PBE0 run on NaGeSb (space group R3m) finished: calculated energy gap = 0.9 eV
LDA run on HfTiSi (space group P4/nmm) finished: ΔHf = -0.8 eV/atom
PET-MAD-S 1.6 (machine-learned potential) run on CuLa2N2 (space group I4/mmm) finished: Voigt–Reuss–Hill shear modulus = 48.28 GPa, VRH-averaged elastic modulus E = 125.5 GPa, elastic stiffness c11 = 172.0 GPa, elastic stiffness c12 = 79.26 GPa, elastic stiffness c13 = 57.91 GPa, elastic stiffness c33 = 207.4 GPa
r²SCAN run on Zr2Al (space group I4/mcm) finished: minimum optical phonon frequency ω_min at the Γ point (imaginary modes negative) = 102.8 cm^-1
r²SCAN+SOC run on Ta3Nb5Pt2 (space group Amm2) finished: near-Fermi-level density of states (DOS, window half-width ≈ 0.2 eV) = 1.041 states/eV per atom
HSE run on Hf2SiGe (space group Pmn2_1) finished: cell volume per atom = 18 A^3/atom
MS2 run on LiRuF6 (space group R-3) finished: total magnetic moment per atom = 0.4 Bohr magnetons per atom
LDA run on Mg2Zn2SeTe3 (space group Cm) finished: calculated energy gap = 1.1 eV
GGA-PBEsol run on strontium peroxide (SrO2) (space group P4_2/mnm) finished: ΔHf = -1.9 eV/atom; vs experiment: SrO2 (I4/mmm): formation enthalpy -153.6 kcal/mol (298 K)
OFR2 run on CaTiPt2Al (space group I-4m2) finished: near-Fermi-level density of states (DOS, window half-width ≈ 0.2 eV) = 0.856 states/eV per atom
vdW-DF3-opt1 run on SrZnNiSi2N (space group F222) finished: near-Fermi-level density of states (DOS, window half-width ≈ 0.4 eV) = 0.330 states/eV per atom, alloy formation enthalpy from the I4/mmm parent compounds SrNi2Si2N and SrZn2Si2N = 18.72 meV/atom
EAM (force field) run on Co3PtNi2 (space group P3m1) finished: cell volume per atom = 12 A^3/atom
PET-OMat-S (machine-learned potential) run on YTi2Ru3 (space group P4/mmm) finished: Voigt–Reuss–Hill shear modulus = 69.66 GPa, VRH-averaged elastic modulus E = 183.0 GPa, elastic stiffness c11 = 293.7 GPa, elastic stiffness c12 = 95.49 GPa, elastic stiffness c13 = 103.0 GPa, elastic stiffness c33 = 280.8 GPa
PET-OMAD-S+D3(BJ) (machine-learned potential) run on AlB2N2P (space group I-4m2), -3% uniaxial strain along [110] finished: cell volume per atom = 9 A^3/atom
HSE12s run on tristrontium dibismuthide (Sr3Bi2) (space group P-3m1) finished: calculated energy gap = 0.6 eV
LDA run on LiIn2AsS2 (space group I-4m2) (remark: doubtful: it includes the strain energy of another functional's geometry) finished: ΔHf = -0.7 eV/atom